Simulation summary

Task: estimate the r²SCAN result for D022 titanium trialuminide.
Answer: mean atomic volume 15.6 Å^3/atom

Q: What does MACE-MPA-0+D3(BJ) (machine-learned potential) give for Ga3Sc2AlPN5 [P3]?
A: The mean atomic volume is 13.1 Å^3/atom.